Simulation summary

1. otherwise bare GaN(10$\bar{1}$0), reaction Ga(CH3)3(g) + NH2* → NH(Ga(CH3)2)* + CH4(g) (exchange with a surface group; the two bonds swap partners) at a surface Ga atom, neighbouring N site occupied by H, cell area 1.32 nm²: r2SCAN+rVV10 ZPE correction to the adsorption energy of the unreacted adsorbed state 0.09 eV, zero-point vibrational energy (ZPVE) correction to the reaction energy between separated reactants and separated products -0.01 eV
2. clean bixbyite-type Y$_{2}$O$_{3}$(111), etch step SOCl2(g) → Cl (on 3 Y) + SOCl (on 1 O and 1 Y) (SOCl2 breaking its S-Cl bond), simulation cell of 1.94 nm²: r2SCAN+rVV10 zero-point energy correction to the adsorption energy prior to reaction 0.02 eV, ZPE correction to the reaction energy (separated reactants → product) 0.04 eV